Computed values

Within r2SCAN+rVV10 shifted to the HSE06 gap, NiH₃IO₆·6H₂O [Pc] is found to have a refractive index at 589 nm normal to the ab plane of 1.60, a refractive index na at 589 nm of 1.62 and a refractive index nb at 589 nm of 1.64. Within r2SCAN+U shifted to the HSE06 gap, Li₅Ni₄MnO₁₀ [P1̄] is found to have a refractive index at 589 nm in a direction 37° from the b axis of 2.58, a refractive index for 589 nm light polarised at an angle of 8° to the a-axis of 2.96 and a n(589 nm) at 17° from c of 2.99. Within r2SCAN shifted to the HSE06 gap, BaLa₂O₄ [C2/c] is found to have a n(589 nm) at 14° from c of 1.95, a refractive index nb at 589 nm of 1.96 and a refractive index for 589 nm light polarised at an angle of 14° to the a-axis of 1.97. VOF₃ [Cmc2₁] was studied in r2SCAN+rVV10 shifted to the HSE06 gap, where its refractive index na at 589 nm equals 1.91, its refractive index nb at 589 nm equals 1.97 and its nc(589 nm) equals 1.93. Within r2SCAN+rVV10 shifted to the HSE06 gap, C₉H₁₄F₆N₃P [P1̄] is found to have a refractive index for 589 nm light polarised at an angle of 14° to the a-axis of 1.54, a refractive index at 589 nm in a direction 25° from the b axis of 1.60 and a n(589 nm) at 44° from c of 1.61. CsBrF₂ [R3̄m] was studied in r2SCAN shifted to the HSE06 gap, where its refractive index at 589 nm (E ⊥ c) equals 1.43 and its nc(589 nm) equals 1.72. Within r2SCAN+rVV10 shifted to the HSE06 gap, CsCrP₂O₂Se₄S [C2] is found to have a refractive index for 589 nm light polarised at an angle of 39° to the a-axis of 2.13, a n(589 nm) at 43° from c of 2.52 and a refractive index nb at 589 nm of 2.76. RbFeRu2O8 [C2/m] was studied in r2SCAN+U shifted to the HSE06 gap, where its refractive index nb at 589 nm equals 2.57, its refractive index at 589 nm normal to the ab plane equals 2.52 and its refractive index na at 589 nm equals 2.73. Ba₃MnSb₂O₉ [P3̄m1] was studied in r2SCAN+U shifted to the HSE06 gap, where its refractive index at 589 nm (E ⊥ c) equals 2.13 and its nc(589 nm) equals 2.25. CsRbAg₂HfSe₄ [P2] was studied in r2SCAN+rVV10 shifted to the HSE06 gap, where its n(589 nm) nearly ⊥ ab equals 2.38, its refractive index nb at 589 nm equals 2.41 and its refractive index for 589 nm light polarised at an angle of 8° to the a-axis equals 2.42. Within r2SCAN+U shifted to the HSE06 gap, Rb₄CuCo₂O₇ [P1̄] is found to have a refractive index for 589 nm light polarised at an angle of 39° to the a-axis of 1.75, a refractive index at 589 nm in a direction 42° from the b axis of 1.89 and a refractive index at 589 nm in a direction 48° from the b axis of 2.06. Within r2SCAN+rVV10 shifted to the HSE06 gap, LaSe₂F [Pm] is found to have a refractive index nb at 589 nm of 2.20, a refractive index for 589 nm light polarised at an angle of 47° to the a-axis of 2.48 and a n(589 nm) at 37° from c of 2.67. Cs₂Bi₂ZnSe₅ [Pnma] was studied in r2SCAN+rVV10 shifted to the HSE06 gap, where its refractive index na at 589 nm equals 2.87, its refractive index nb at 589 nm equals 3.25 and its nc(589 nm) equals 3.63. Within r2SCAN+rVV10 shifted to the HSE06 gap, Cu(NO₃)₂·6H₂O [P1̄] is found to have a n(589 nm) nearly ⊥ ab of 1.44, a refractive index for 589 nm light polarised at an angle of 7° to the a-axis of 1.58 and a refractive index at 589 nm in a direction 3° from the b axis of 1.62. CsBiCr₂O₈ [C2/m] was studied in r2SCAN shifted to the HSE06 gap, where its refractive index for 589 nm light polarised at an angle of 44° to the a-axis equals 2.10, its n(589 nm) at 37° from c equals 2.14 and its refractive index nb at 589 nm equals 2.23. Within r2SCAN+rVV10 shifted to the HSE06 gap, Na₂UNp₂S₆ [C2/m] is found to have a refractive index nb at 589 nm of 2.19, a n(589 nm) nearly ⊥ ab of 2.27 and a refractive index for 589 nm light polarised at an angle of 3° to the a-axis of 3.34.